{"compound": "hafnium titanium nitride Hf5Ti4N10", "space_group": "P2/m", "method": "r2SCAN meta-GGA", "net moment [μB per atom]": 0.00}
{"compound": "scandium tantalum nitride Sc7Ta2N7", "space_group": "R3m", "system": "O at infinite dilution", "method": "r2SCAN meta-GGA", "heat of solution of O on N's site [eV]": -7.22, "heat of solution of O on N's site at saturation [eV]": -0.21, "change of volume by one atom of O on N's site [Å³]": -1.3}
{"compound": "Mg9Zn2As4Te5", "space_group": "I-4m2", "method": "HSE06 hybrid DFT", "calculated band gap [eV]": 1.54}
{"compound": "RuIr2Ga4Sn intermetallic", "space_group": "Pnn2", "method": "r2SCAN meta-GGA", "density [g/cm³]": 11.66, "cohesive energy [eV/atom]": 4.81, "states at Fermi level [per eV per atom]": 0.035}
{"compound": "barium zinc nickel oxide Ba2ZnNiO5", "space_group": "Pmc21", "method": "r2SCAN+U", "density [g/cm³]": 6.03, "energy above competing phases [meV/atom]": 67}
{"compound": "Zr30In5CBi18(10-11) surface", "space_group": "R-3m", "method": "r2SCAN meta-GGA", "surface energy [J/m²]": 1.13}
{"compound": "Ni5Zn6Ga2 intermetallic", "space_group": "I-43m", "system": "(100) facet, no spin", "method": "r2SCAN meta-GGA", "work function [eV]": 4.56}
{"compound": "potassium vanadium oxide K3VO4", "space_group": "P213", "method": "DD-r2SCANH", "calculated band gap [eV]": 7.98}